| formula | system | theory | remark | result |
|---|---|---|---|---|
| adsorbed layer of (CH3)3CN on Si-terminated NbSi2(10-12) | in-plane cell area 2.05 nm² | r2SCAN+rVV10//rev-vdW-DF2 | not checked against measurements | mean formation energy per adsorbate at 0.5 per nm², referenced to CH4(g), NH3(g) and H2(g) 1.86 eV; mean formation energy per adsorbate at 1.0 per nm², referenced to CH4(g), NH3(g) and H2(g) 1.83 eV; mean formation energy per adsorbate at 1.5 per nm², referenced to CH4(g), NH3(g) and H2(g) 1.89 eV; mean formation energy per adsorbate at 2.0 per nm², referenced to CH4(g), NH3(g) and H2(g) 1.91 eV; mean formation energy per adsorbate at 2.4 per nm², referenced to CH4(g), NH3(g) and H2(g) 1.98 eV; mean formation energy per adsorbate at 2.9 per nm², referenced to CH4(g), NH3(g) and H2(g) 2.08 eV |
| Si-terminated C54-TiSi2(111) with an adlayer of F atoms | in-plane cell area 1.36 nm² | optB88-vdW//rev-vdW-DF2 | not checked against measurements; the surface itself rearranges | average formation energy per adsorbate at a coverage of 4.4 nm⁻², relative to gas-phase F2 -4.04 eV; average formation energy per adsorbate at a coverage of 6.6 nm⁻², relative to gas-phase F2 -4.01 eV; average formation energy per adsorbate at a coverage of 8.8 nm⁻², relative to gas-phase F2 -4.02 eV |
| Cl-covered Al3Ti(110) surface with Al termination (atomic Cl adlayer) | in-plane cell area 1.4 nm² | rev-vdW-DF2 | not checked against measurements; the surface itself rearranges; may be far too high, as forms that rebuild the surface were set aside | average formation energy per adsorbate at a coverage of 10.0 nm⁻², relative to gas-phase Cl2 -2.17 eV; average formation energy per adsorbate at a coverage of 11.4 nm⁻², relative to gas-phase Cl2 -2.04 eV; average formation energy per adsorbate at a coverage of 12.9 nm⁻², relative to gas-phase Cl2 -1.93 eV |
| layer of adsorbed CH3C on the Si-terminated PtSi(011) slab (axes labelled so that b < a < c) | in-plane cell area 1.58 nm² | rev-vdW-DF2 | not checked against measurements | adlayer formation energy per adsorbate at 0.6/nm², with gaseous CH4 and H2 as reference states 2.44 eV |
| I adlayer on γ-TiAl (110), Al termination | in-plane cell area 1.37 nm² | rev-vdW-DF2 | not checked against measurements; may be far too high, as forms that rebuild the surface were set aside | average formation energy per adsorbate at a coverage of 8.8 nm⁻², relative to gas-phase I2 -1.22 eV |
| atomic oxygen adsorbed as a layer on Ir(111) | in-plane cell area 1.03 nm² | optB88-vdW//rev-vdW-DF2 | - | average formation energy per adsorbate at a coverage of 13.6 nm⁻², relative to gas-phase O2 -1.30 eV |
| atomic boron adsorbed as a layer on Co(0001) | in-plane cell area 0.85 nm² | rev-vdW-DF2 | not checked against measurements; the surface itself rearranges; lies above a mixture of thinner and denser layers in rev-vdW-DF2 | adlayer formation energy per adsorbate at 16.5/nm², with gaseous BH3 and H2 as reference states -1.09 eV; adlayer formation energy per adsorbate at 18.8/nm², with gaseous BH3 and H2 as reference states -1.10 eV |
| Co/Si-terminated CoSi2(110) with an adlayer of N atoms | in-plane cell area 1.21 nm² | rev-vdW-DF2 | not checked against measurements; the surface itself rearranges | average formation energy per adsorbate at a coverage of 4.9 nm⁻², relative to gas-phase N2 -0.54 eV; average formation energy per adsorbate at a coverage of 15.7 nm⁻², relative to gas-phase N2 -0.48 eV |
| CH3O on Rh(211) | in-plane cell area 1.07 nm² | r2SCAN+rVV10//rev-vdW-DF2 | the surface itself rearranges; lies above a mixture of thinner and denser layers in rev-vdW-DF2; the slab's lower magnetic state isn't used | mean formation energy per adsorbate at 11.2 per nm², referenced to CH4(g), H2O(g) and H2(g) 1.34 eV |
| an adlayer of CuCp on Al-terminated θ-CuAl2(001) | 1.83 nm² cell | rev-vdW-DF2 | not checked against measurements; lies above a mixture of thinner and denser layers in rev-vdW-DF2 | E_f per adsorbate at 1.1 nm⁻² (average, referenced to Cu(s), CH4(g) and H2(g)) 5.31 eV; E_f per adsorbate at 2.2 nm⁻² (average, referenced to Cu(s), CH4(g) and H2(g)) 5.34 eV |
| an adlayer of N(CH3)2 on Al-terminated Al3Ta(110) | 1.4 nm² cell | r2SCAN+rVV10//rev-vdW-DF2 | not checked against measurements; lies above a mixture of thinner and denser layers in rev-vdW-DF2 | mean formation energy per adsorbate at 5.0 per nm², referenced to CH4(g), NH3(g) and H2(g) 1.37 eV |
| adsorbed layer of OH on Al-terminated RuAl(100) | in-plane cell area 1.07 nm² | RPBE//rev-vdW-DF2 | not checked against measurements; the surface itself rearranges | adlayer formation energy per adsorbate at 9.3/nm², with gaseous H2O and H2 as reference states -1.04 eV; adlayer formation energy per adsorbate at 11.2/nm², with gaseous H2O and H2 as reference states -0.99 eV; adlayer formation energy per adsorbate at 13.0/nm², with gaseous H2O and H2 as reference states -0.82 eV; adlayer formation energy per adsorbate at 19.5/nm², with gaseous H2O and H2 as reference states -0.31 eV |
| an adlayer of Cp on Ni/Si-terminated NiSi(010) (axes b < a < c) | 1.16 nm² cell | RPBE//rev-vdW-DF2 | not checked against measurements; a forced packing, past saturation | adlayer formation energy per adsorbate at 4.3/nm², with gaseous CH4 and H2 as reference states 7.18 eV |
| N(CH3)2 on Mo(110) | in-plane cell area 1.12 nm² | r2SCAN+rVV10//rev-vdW-DF2 | the surface itself rearranges; a forced packing, past saturation | mean formation energy per adsorbate at 7.1 per nm², referenced to CH4(g), NH3(g) and H2(g) 2.15 eV |
| an adlayer of CH3O on Hf/N-terminated HfN(100) | 1.03 nm² cell | r2SCAN+rVV10//rev-vdW-DF2 | not checked against measurements; the surface itself rearranges; the program warned about an electronic state | mean formation energy per adsorbate at 11.7 per nm², referenced to CH4(g), H2O(g) and H2(g) -0.40 eV |
| an adlayer of atomic F on Mo/N-terminated β-Mo2N(001) | 1.08 nm² cell | RPBE//rev-vdW-DF2 | not checked against measurements | average formation energy per adsorbate at a coverage of 0.9 nm⁻², relative to gas-phase F2 -3.91 eV; average formation energy per adsorbate at a coverage of 3.7 nm⁻², relative to gas-phase F2 -3.87 eV; average formation energy per adsorbate at a coverage of 5.6 nm⁻², relative to gas-phase F2 -3.84 eV; average formation energy per adsorbate at a coverage of 9.3 nm⁻², relative to gas-phase F2 -3.60 eV; average formation energy per adsorbate at a coverage of 11.1 nm⁻², relative to gas-phase F2 -3.56 eV; average formation energy per adsorbate at a coverage of 13.0 nm⁻², relative to gas-phase F2 -3.30 eV |
| adsorbed layer of CN on Si-terminated Mo3Si(110) | in-plane cell area 1.35 nm² | r2SCAN+rVV10//rev-vdW-DF2 | not checked against measurements; lies above a mixture of thinner and denser layers in rev-vdW-DF2 | mean formation energy per adsorbate at 3.0 per nm², referenced to CH4(g), NH3(g) and H2(g) 2.82 eV |
| OH/RhSi(011) adlayer system with Si termination (MnP-type, b < a < c) | in-plane cell area 1.58 nm² | r2SCAN+rVV10//rev-vdW-DF2 | not checked against measurements; the surface itself rearranges; at best metastable in rev-vdW-DF2; lies above a mixture of thinner and denser layers in rev-vdW-DF2 | adlayer formation energy per adsorbate at 13.3/nm², with gaseous H2O and H2 as reference states -0.71 eV |
| C2H5 on Ni(111) | in-plane cell area 0.85 nm² | optB88-vdW//rev-vdW-DF2 | not checked against measurements | adlayer formation energy per adsorbate at 1.2/nm², with gaseous CH4 and H2 as reference states 1.11 eV; adlayer formation energy per adsorbate at 2.4/nm², with gaseous CH4 and H2 as reference states 1.13 eV; adlayer formation energy per adsorbate at 3.5/nm², with gaseous CH4 and H2 as reference states 1.14 eV; adlayer formation energy per adsorbate at 4.7/nm², with gaseous CH4 and H2 as reference states 1.16 eV; adlayer formation energy per adsorbate at 5.9/nm², with gaseous CH4 and H2 as reference states 1.25 eV; adlayer formation energy per adsorbate at 7.1/nm², with gaseous CH4 and H2 as reference states 1.37 eV |
| an adlayer of CH3O on Si-terminated IrSi(011) (axes b < a < c) | 1.57 nm² cell | rev-vdW-DF2 | not checked against measurements | mean formation energy per adsorbate at 0.6 per nm², referenced to CH4(g), H2O(g) and H2(g) -0.21 eV; mean formation energy per adsorbate at 2.5 per nm², referenced to CH4(g), H2O(g) and H2(g) -0.22 eV; mean formation energy per adsorbate at 3.8 per nm², referenced to CH4(g), H2O(g) and H2(g) -0.22 eV; mean formation energy per adsorbate at 5.1 per nm², referenced to CH4(g), H2O(g) and H2(g) -0.22 eV |
| Si-terminated hexagonal MoSi2(10-11) covered with atomic oxygen | in-plane cell area 1.07 nm² | optB88-vdW//rev-vdW-DF2 | not checked against measurements; lies above a mixture of thinner and denser layers in rev-vdW-DF2 | average formation energy per adsorbate at a coverage of 3.7 nm⁻², relative to gas-phase O2 -3.62 eV; average formation energy per adsorbate at a coverage of 9.4 nm⁻², relative to gas-phase O2 -3.74 eV |
| overlayer of SiF species on the ZrSi2(021) slab terminated by Si atoms (bulk axes c < a < b) | in-plane cell area 0.92 nm² | optB88-vdW//rev-vdW-DF2 | not checked against measurements; the surface itself rearranges | mean formation energy per adsorbate at 12.0 per nm², referenced to HF(g), SiH4(g) and H2(g) -1.16 eV |
| adlayer of acac on Ru/Si-terminated CsCl-type RuSi(110) | 1.7 nm² cell, acac: acetylacetonate | RPBE//rev-vdW-DF2 | not checked against measurements; the surface itself rearranges; a forced packing, past saturation | mean formation energy per adsorbate at 4.7 per nm², referenced to CH4(g), H2O(g) and H2(g) 8.16 eV |
| atomic W overlayer on the Si-terminated (112) plane of WSi2 with tetragonal crystal structure | in-plane cell area 1.24 nm² | optB88-vdW//rev-vdW-DF2 | not checked against measurements; the surface itself rearranges; lies above a mixture of thinner and denser layers in rev-vdW-DF2; may be far too high, as forms that rebuild the surface were set aside | ΔEf per adsorbate at 9.6 nm^-2 vs. W(s), mean 0.95 eV |
| C-covered Mo5Si3(110) surface with Si termination (atomic C adlayer) | in-plane cell area 1.01 nm² | r2SCAN+rVV10//rev-vdW-DF2 | not checked against measurements; lies above a mixture of thinner and denser layers in rev-vdW-DF2 | adlayer formation energy per adsorbate at 4.0/nm², with gaseous CH4 and H2 as reference states 2.50 eV |
| layer of Co adatoms on the (110) surface of CoAl with mixed Al-Co termination | in-plane cell area 0.91 nm² | optB88-vdW//rev-vdW-DF2 | not checked against measurements | ΔEf per adsorbate at 17.6 nm^-2 vs. Co(s), mean 0.27 eV |
| adlayer of dmpd on Ru(10-11) | 0.93 nm² cell, dmpd: 2,4-dimethylpentadienyl | RPBE//rev-vdW-DF2 | not checked against measurements | adlayer formation energy per adsorbate at 1.1/nm², with gaseous CH4 and H2 as reference states 6.64 eV; adlayer formation energy per adsorbate at 2.2/nm², with gaseous CH4 and H2 as reference states 7.35 eV |
| Si-terminated TiSi(210) (lattice parameters b < c < a) covered with atomic titanium | in-plane cell area 0.97 nm² | r2SCAN+rVV10//rev-vdW-DF2 | not checked against measurements; may include the slab's own magnetism | ΔEf per adsorbate at 16.4 nm^-2 vs. Ti(s), mean 0.27 eV |
| CH on Pt(111) | in-plane cell area 1.29 nm² | RPBE//rev-vdW-DF2 | the surface itself rearranges | adlayer formation energy per adsorbate at 9.3/nm², with gaseous CH4 and H2 as reference states 1.64 eV; adlayer formation energy per adsorbate at 11.7/nm², with gaseous CH4 and H2 as reference states 1.82 eV; adlayer formation energy per adsorbate at 12.4/nm², with gaseous CH4 and H2 as reference states 1.90 eV |
| surface-bound N(CH3)2 on the mixed Al/Ir-terminated (110) plane of IrAl | in-plane cell area 1.02 nm² | RPBE//rev-vdW-DF2 | not checked against measurements; the surface itself rearranges; a forced packing, past saturation | mean formation energy per adsorbate at 6.8 per nm², referenced to CH4(g), NH3(g) and H2(g) 4.02 eV; mean formation energy per adsorbate at 7.8 per nm², referenced to CH4(g), NH3(g) and H2(g) 4.71 eV |
| Si-terminated HfSi(210) (lattice parameters b < c < a) covered with atomic nitrogen | in-plane cell area 1.07 nm² | optB88-vdW//rev-vdW-DF2 | not checked against measurements; the surface itself rearranges; at best metastable in rev-vdW-DF2; lies above a mixture of thinner and denser layers in rev-vdW-DF2 | average formation energy per adsorbate at a coverage of 12.2 nm⁻², relative to gas-phase N2 -1.12 eV; average formation energy per adsorbate at a coverage of 13.1 nm⁻², relative to gas-phase N2 -1.18 eV |
| adlayer of acac on Ni-terminated δ-Ni2Si(100) (axes b < a < c) | 1.05 nm² cell, acac: acetylacetonate | RPBE//rev-vdW-DF2 | not checked against measurements; a forced packing, past saturation | mean formation energy per adsorbate at 4.8 per nm², referenced to CH4(g), H2O(g) and H2(g) 7.61 eV |